Calculated properties

Within PBEsol on HSE06 geometries, rhodium at an interstitial site (Rhᵢ) in beta-Si₃N₄ (charge 0, spin 1/2, about C1 symmetry, nucleus: N with 3 Si at 1.75 Å, 2.58 Å from the atom with the most spin) is found to have a ¹⁴N isotropic hyperfine coupling constant of 7.62 MHz, a dipolar hyperfine coupling T of ¹⁴N (A∥ = A_iso + 2T) of 1.86 MHz, a quadrupolar coupling constant CQ for nitrogen-14 of -1.34 MHz and a Voronoi atomic spin population ρ of 0.037 electrons.

Within r2SCAN on HSE06 geometries, vanadium incorporated on the boron sublattice in BN (No. 216) (charge -1, spin 3/2, about C3v symmetry, nucleus: N with 4 B at 1.56 to 1.59 Å, 3.01 Å from the atom with the most spin, mean of 3 alike) (remark: in a test radical the isotropic part was over 25% off the all-electron value) is found to have a ¹⁴N isotropic hyperfine coupling constant of 3.02 MHz and a dipolar hyperfine coupling T of ¹⁴N (A∥ = A_iso + 2T) of 0.18 MHz.

Scandium incorporated on the aluminum sublattice adjacent to lithium incorporated on the aluminum sublattice (Sc_Al–Li_Al) in wurtzite AlN (No. 186) (charge 0, spin 1, about Cs symmetry, nucleus: N with 4 Al at 1.88 to 1.90 Å, 2.92 Å from the atom with the most spin, mean of 2 alike) was studied in DD-PBE0 on HSE06 geometries, where its ¹⁴N isotropic hyperfine coupling constant equals 1.31 MHz, its dipolar hyperfine coupling T of ¹⁴N (A∥ = A_iso + 2T) equals 1.15 MHz, its quadrupolar coupling constant CQ for nitrogen-14 equals 0.10 MHz and its Voronoi atomic spin population ρ equals 0.039 electrons.

Hydrogen at an interstitial site adjacent to lithium incorporated on the gallium sublattice (Hᵢ–Li_Ga) in alpha-GaN (charge +1, spin 1, about Cs symmetry, nucleus: N with 3 Ga at 1.95 to 1.99 Å and 1 Li at 2.05 Å, with the most spin, mean of 2 alike) was studied in PBEsol on HSE06 geometries, where its ¹⁴N isotropic hyperfine coupling constant equals 5.37 MHz, its dipolar hyperfine coupling T of ¹⁴N (A∥ = A_iso + 2T) equals 8.54 MHz, its quadrupolar coupling constant CQ for nitrogen-14 equals 0.84 MHz and its Voronoi atomic spin population ρ equals 0.404 electrons.